First-principles data

| compound | symmetry | functional | width of hyperbolic range [eV] | mean interband ε2 from 800 to 2500 nm |
|---|---|---|---|---|
| Y₂IrAu₃Al₄ | #115 | r²SCAN | 0.00 | 37 |